First-principles data

Compound; Symmetry; Method; max. local √⟨m_z²⟩ (DMFT) [μB]; Largest dynamically screened local magnetic moment along a single axis in the paramagnetic phase (DMFT) [μB]; Paramagnetic bandgap Eg calculated with DMFT [eV]
InMnO3; P6_3/mmc; PBEsol+DMFT at 600 K, paramagnetic; 3.95; 3.9; 1.2
CrLi3F6; P-4n2; PBEsol+DMFT at 600 K, paramagnetic; 3.02; 2.9; 5.1
Cs2Mn3S4; Ibam; PBEsol+DMFT at 600 K, paramagnetic; 4.76; 4.7; 3.0